Simulation summary

Ga2Al3BAs6 (space group Cm), (010)-plane biaxial strain: -1.2%
functional: r²SCAN
ΔE vs. the undeformed cell: 3.523 meV atom⁻¹
half-trace of the in-plane stress tensor (compression negative): -2.249 GPa

β-molybdenum digermanide, (100)-plane biaxial strain: +1.2%
functional: r²SCAN
calculated energy gap: 0.00 eV
experiment: unstrained MoGe2 (phase not stated): band gap = 0 eV (metallic, no gap)

Sn4SSe3 (space group Cmmm)
functional: SOGGA
average volume per atom: 25.2 Å³ per atom

scheelite zirconium germanate, (001)-plane biaxial strain: -1%
functional: TM
remark: doubtful
direction-averaged hole mass mh (harmonic mean): 1.473 m_0

La3Co2Zn2 (space group C2/m)
functional: r²SCAN
remark: doubtful: it includes the strain energy of another functional's geometry
formation energy: -0.14 eV atom⁻¹

InGaB2N4 (space group I-42m)
functional: GGA-PBEsol
transverse wave speed cT in a polycrystalline solid: 4.846 km s⁻¹
Debye temperature ΘD from the average sound velocity: 766.8 K

RuSe4 (space group C2/m)
functional: PBEsol+DMFT
calculated energy gap: 0.00 eV

Hg6S3SeTe2 (space group Cm)
functional: Stillinger-Weber (force field)
remark: without LO-TO splitting
ω_max(Γ): 335 1/cm

Ir2RhCu21 (space group P2/m)
functional: r²SCAN+rVV10
mean density of states in a window of roughly ±0.4 eV centred on EF: 0.475 states/eV per atom

Cu2ZnPbTe4 (space group Aem2), keeping the Cu2ZnGeTe4 lattice
functional: HSE
mean density of states in a window of roughly ±0.4 eV centred on EF: 0.254 states/eV per atom

KLiAgAs (space group R3m)
functional: MACE-MPA-0 (machine-learned potential)
compression modulus: 24 GPa

Mn4Co8SnPb3 (space group Pm-3m)
functional: GGA-PBEsol
mean density of states in a window of roughly ±0.4 eV centred on EF: 0.509 states/eV per atom
spin polarization around the Fermi energy: 32.99 %
largest local magnetic moment (spin contribution): 3.306 μB

sodium chromium disulfide (space group P-3m1), keeping the NaRhS2 lattice
functional: HSE
compression modulus: 70 GPa

Ru3Co2Ga5 (space group R-3m), keeping the Ru3Co2Al5 lattice
functional: GGA-PBEsol
mean nearest-neighbor separation: 2.506 Å
average distance from the Ga site to the atoms in its nearest-neighbour shell: 2.622 Å

Sc6ZnTe2 (space group P-62m)
functional: PET-OMat-S (machine-learned potential)
average volume per atom: 22.6 Å³ per atom

CaYPTe (space group R3m)
functional: r²SCAN
electron effective mass m*: 0.33 m_0

wolframite InTaO4 (space group P2/c)
functional: r²SCAN
direction-averaged hole mass mh (harmonic mean): 2.002 m_0
modulus of rigidity (Hill average): 76.26 GPa
Young's modulus (Voigt–Reuss–Hill average): 201.8 GPa
Poisson's ratio (Voigt–Reuss–Hill average): 0.323
polycrystalline longitudinal sound velocity: 5.969 km s⁻¹

Ca3Ag2Sn2P4 (space group P-3m1)
functional: r²SCAN+rVV10
mean density of states in a window of roughly ±0.4 eV centred on EF: 0.134 states/eV per atom

MoPt2Se6 (space group C2/m)
functional: r²SCAN+rVV10
average volume per atom: 21.6 Å³ per atom

Ba3HfTi2O9 (space group Amm2), (010)-plane biaxial strain: -0.75%
functional: HSE
calculated min. direct gap: 4.209 eV

TaMoAsP (space group Imm2)
functional: r²SCAN
mean density of states in a window of roughly ±0.2 eV centred on EF: 0.357 states/eV per atom
average band velocity magnitude at EF: 5.045 10⁵ m/s

La2NiSnO6 (space group P4/mmm), at a pressure of 3 GPa
functional: r²SCAN
a: 3.955 Å
c lattice constant: 8.024 Å
volumetric mass density: 7.292 g/cm³
mean nearest-neighbor separation: 2.113 Å
shortest center-to-vertex distance in the La coordination polyhedron: 2.632 Å
distance from lanthanum to the furthest atom in its first coordination sphere: 3.014 Å

TaPt2Ni (space group I4/mmm), ε_[001] = +3%, uniaxial
functional: r²SCAN
average volume per atom: 14.7 Å³ per atom

Zr2WReS8 (space group Pmm2)
functional: r²SCAN+rVV10
mean density of states in a window of roughly ±0.4 eV centred on EF: 0.360 states/eV per atom